molybdenite (MoS2) (P63/mmc, hexagonal), B replacing Mo (B(Mo)) by G0W0 from r2SCAN + r2SCAN+rVV10 relaxation energies (remark: not converged with the cell's size; not checked against measurements) → (-/2-) charge transition level above the VBM 1.06 eV
the gas-phase reaction TiCp(OMe)3 + H2O → TiCp(OH)(OMe)2 + MeOH by ωB97M(2)//PBE0-D3(BJ) (remark: not checked against measurements; the barrier from the reactants' complex may be much higher) → single-step enthalpy of the transition state relative to separated reactants at 298 K 25.9 kJ mol⁻¹
a-In–Ga–Zn–O with cation ratio In:Ga:Zn = 1:2:1, O atom (of those within 4 Å) whose 1s level changes most at an O vacancy (charge +2) by LAK on r2SCAN geometries (remark: such values missed their lab check; a learned potential made the glass; some sites include a lasting rearrangement of the glass) → absolute value of C_Q(¹⁷O), averaged over 16 sites 3.87 MHz, smallest magnitude of C_Q = e²qQ/h for ¹⁷O among 16 sites 1.75 MHz, unsigned ¹⁷O QCC (C_Q), max. over 16 sites 5.66 MHz, ¹⁷O C_Q magnitude std. dev. (1σ, 16 sites) 1.25 MHz
(2×1)-reconstructed Ge(100) surface with each dimer capped by one SH and one H and all SH on the same side of the row, band of the Ge-S stretch of SH bonded to Ge (mixed with the motion of the slab's own bonds; 4 modes per cell), 1.3 nm² cell by DFT-PBEsol → average bond length for the stretching mode 2.249 Å
Si–Si scission by OH⁻(aq) at SiHF-Si in a Si(100) cluster model (edge site, H-terminated Si10 cage), 3 further explicit waters, etchant at 1 mol/L, associative path by ωB97M-V/C-PCM//B3LYP-D4 (remark: this method missed its lab check; in ωB97M-V/SMD it lies below a neighboring minimum, so is no barrier from that side) → relative Gibbs free energy of TS1 (Si-O bond forming and 2 H transfers, 25 °C, separated reactants set to zero) 35.8 kJ mol⁻¹
gas-phase ion-pair formation e⁻ + AlHMe2 → AlMe2⁺ + H⁻ + e⁻ by CCSD(T)//ωB97X-D3(BJ) (remark: not checked against measurements) → thermochemical threshold Eth(0 K) 9.09 eV
InGaZnO4 (P2/m), Al on Ga's site next to a vacancy of Ga, Ga and Zn ordered in rows, charge -2, spin 1/2, about Cs symmetry by PBEsol on HSE06 geometries → N↑ − N↓ summed over all Al atoms -0.01 electrons, N↑ − N↓ summed over all Ga atoms 0.00 electrons, N↑ − N↓ summed over all In atoms 0.00 electrons, N↑ − N↓ summed over all O atoms 0.97 electrons, N↑ − N↓ summed over all Zn atoms 0.04 electrons
NH2/OH/NH-terminated amorphous Si2N2O (1.7, 3.4 and 3.4 groups/nm², respectively), reaction O-H* + BCl3 → O-BCl2* + HCl, 1.18 nm² cell, gas at 10 Pa by transition-state theory on optB88-vdW//r2SCAN+rVV10 (remark: r2SCAN+rVV10 missed its lab check on sticking probabilities; a lower path may exist; a proton moves first, over the path's highest saddle; its edge-sharing tetrahedra may be unusually reactive; one patch of a glass that a learned potential made; the slab has a lower form) → log10 γ (γ = reaction probability per collision) at 250 °C 0.0
ZnTe, W in an interstitial position (W(i)) by r2SCAN+rVV10 (remark: the spin is unsure; a lower state may be missing) → unpaired-spin count for q = +3 3, unpaired-spin count for q = +2 2, unpaired-spin count for q = +1 1, unpaired-spin count for q = 0 0.0, W local moment for q = +3 (PAW sphere) 2.32 μ_B, W local moment for q = +2 (PAW sphere) 1.55 μ_B
β-Si3N4 (P63/m), interstitial C, charge +4 by DFT (r2SCAN) → average Bader charge of 4 N atoms 3.0 Å from the defect center -2.29 e
CH3CNCH3* dissociation to CH3NCCH2* + H* at the (111) surface of copper by harmonic transition-state theory on r2SCAN+rVV10//rev-vdW-DF2 (remark: the same calculation in rev-vdW-DF2 missed its lab check on barriers) → base-10 logarithm of the forward reaction rate constant in s⁻¹ at 200 °C -1.5, base-10 logarithm of the forward reaction rate constant in s⁻¹ at 300 °C 0.8, base-10 logarithm of the forward reaction rate constant in s⁻¹ at 400 °C 2.5, log10(k_rev/s⁻¹) at 300 °C, per site at unit coverages 6.4
transformation of SiF(OSiH3)3 plus H2O into SiH3(OH) plus SiF(OH)(OSiH3)2 under aqueous conditions, undissociated molecules at 1 mol/L in pure water, no explicit solvent by LC-ωPBE-D3(BJ)/SMD//B3LYP-D4 (remark: checked against only a few measurements) → change in Gibbs energy on reaction at 25 °C 7.8 kJ mol⁻¹
CH3CNC* + O* -> CH2CNC* + OH* on Ru (10-15) by rev-vdW-DF2 → C–H distance in the transition state, breaking bond 1.50 Å, d(H–O) at the transition state for the incipient bond 1.19 Å, ν_imag of the transition state (magnitude, slab frozen) 1458 cm⁻¹, Bader charge on the adsorbate in the transition state (net) -1.41 e, zero-point vibrational energy correction to the forward reaction barrier -0.16 eV
Cl atom loss from gas-phase IrCl2(OH)⁻ to give IrCl(OH)⁻ by ωB97M-V//ωB97X-D3(BJ) (remark: not checked against measurements) → 0 K dissociation energy 3.22 eV
substitutional F on the O site in amorphous In-Zn-O (In:Zn = 1:2), charge +1, as a fluoride ion, with F bonded to Zn at 2.02 Å, In at 2.20 Å by DFT (r2SCAN) (remark: a learned potential made the glass) → highest harmonic wavenumber of the defect with the host atoms frozen 373 cm⁻¹, Bader charge of that F -0.81 e
bare Ni(111) following sulfur adsorption, 1.6 × 10¹⁴ cm⁻² S added, 0.62 nm² cell by RPBE//r2SCAN+rVV10 (remark: its electronic state is in doubt; r2SCAN+rVV10 missed its lab check on level shifts) → work function 5.03 eV, change in surface work function compared with the surface before modification 0.11 eV
a (111) superlattice of perovskite SrTiO3 and LaScO3, 3 and 1 cation planes in turn, stress-free, space group P1, pseudocubic axes a ≤ b ≤ c, single domain at 0 K and fixed strain by r2SCAN+rVV10 with PBEsol's Born charges and ε∞ (remark: this method missed its lab check; a very soft mode makes the permittivity uncertain normal to the layers; the cell is polar, so this may be a frozen ferroelectric's response; its symmetry isn't settled; omits the quantum motion that keeps real SrTiO3 non-polar) → average static dielectric constant 82.3, zero-frequency relative permittivity along the layer normal 92.5, εa(0) 79.7, static εr along b 91.8, static permittivity εc 75.4
a-In-Zn-O (cation ratio In:Zn = 1:1), O atom (bonded to 1 In and 3 Zn; 3.46 Å from the defect) at an O vacancy (charge +2; the missing O was bonded to 3 In and 1 Zn; nearest metals Zn at 2.1 Å, In at 2.4 Å, In at 2.6 Å, In at 2.7 Å and Zn at 2.8 Å) by DFT (r2SCAN) (remark: such values missed their lab check; a learned potential made the glass) → ¹⁷O NMR quadrupolar coupling parameter C_Q -1.59 MHz, electric-field-gradient (EFG) asymmetry η 0.38
Sc5Ge3 (P63/mcm, hexagonal), r2SCAN structure by HSE06 + Boltzmann transport with a constant relaxation time (remark: the same calculation in r2SCAN missed its lab check on Hall coefficients for a constant mean free path) → ordinary Hall coefficient for B ∥ a and ωcτ ≪ 1 at 295 K (RH < 0 for electrons) -0.194 ×10⁻¹⁰ m³/C, ordinary Hall resistivity per unit field ρH/B at 295 K for weak B along c (negative for electron-like conduction) 2.08 ×10⁻¹⁰ m³/C, direction-averaged ordinary low-field Hall coefficient RH at 295 K (negative for electrons) 0.563 ×10⁻¹⁰ m³/C
dissociative ionization of gaseous GeFCl into GeF + Cl⁺ + 2 e⁻ by electron impact by ωB97M-V//ωB97X-D3(BJ) (remark: not checked against measurements) → thermochemical threshold Eth(0 K) 17.21 eV
wurtzite ZnO doped with 16.7% Mg on the cation sites, (0001) film at 0% biaxial strain, one quasi-random Zn40Mg8O48 cell, uniform polarization reversal through the layered hexagonal structure by HSE06 on r2SCAN+rVV10 geometries (remark: not checked against measurements) → barrier height for polarization switching 260.6 meV per formula unit
amorphous HfO2 with 6.7 OH/nm², (cyclopentadienyl)tris(dimethylamido)hafnium adsorbed on a full inhibitor layer of hexafluoroacetylacetone (enol) (bound by Hhfac + OH* → C5HO2F6* + H2O; 2.5 per nm²), less one molecule per cell,, 1.19 nm² cell by transition-state theory on rev-vdW-DF2//r2SCAN+rVV10 (remark: not checked against measurements; one patch of a glass that a learned potential made; the reference layer relaxed to a lower form; with estimated vibrations) → Arrhenius activation energy Ea,des for desorption of the intact molecule, T = 250 °C 0.70 eV, decadic logarithm of the molecular desorption rate constant in s⁻¹ at 150 °C 10.7, decadic logarithm of the molecular desorption rate constant in s⁻¹ at 250 °C 12.3
one W atom on a perfect, vacancy-free 1H-WS2 ML sheet (freestanding) by rev-vdW-DF2 on r2SCAN+rVV10 geometries (remark: not checked against measurements; assumes that the spin changes freely; a lower state that displaces an atom of the sheet isn't counted) → penetration barrier through the sheet from the most stable site 2.47 eV
S substituting for Si at the (211) twin boundary in C11b WSi2, one solute atom per 0.85 nm² by RPBE (remark: not checked against measurements) → Rice-Wang change in work of separation per solute atom, solute at its most stable site on either fracture surface (negative if embrittling) -1.75 eV